DFT results

Compound  System  Theory  Remark  Binding energy of the C 1s photoemission line (zero at the Fermi level, calibrated using one measured line) [eV]
(110) surface of molybdenum with a 2×1 superstructure of oxygen in threefold hollows at half-monolayer coverage  C atom (bonded to 3 F and C) of intact adsorbed CF3COOH, areal coverage of 0.89 per square nanometer  RPBE ΔSCF on r2SCAN+rVV10 geometries  its lab check passed, but had no case like this; at best metastable, as a reacted form is lower  292.04